First-principles data

With PET-OMat-S (machine-learned potential), we obtain for CrPtTe4 [P-3m1] an elastic constant C44 of 16.16 GPa.
Calculations on indium scandium gallium oxide (InScGa₂O₆) [#146] with GGA-PBEsol yield an elastic constant C44 of 75.88 GPa, a highest zone-centre vibration of the computed cell of 649.9 cm⁻¹, an energy of mixing from InGa3O6 and InSc3O6 in the R3 structure of 8.610 meV/atom, a Poisson's ratio (Hill average) of 0.322, a longitudinal speed of sound in a polycrystal of 7.060 km/s and a transverse speed of sound in a polycrystal of 3.620 km/s.